Computed values

At the HSE06 hybrid DFT level, the (11-20) surface plane of Ag1 Cu3 Ti2 [P3m1] (4.0 Å thick film) (remark: doubtful: it includes the strain energy of another functional's geometry) shows a specific surface energy of 1.35 J m⁻².
At the HSE06 hybrid DFT level, the (110) surface of Ti3InAl2 [P4/mmm] (4.0 Å film) (remark: doubtful: it includes the strain energy of another functional's geometry) shows a specific surface energy of 1.74 J m⁻².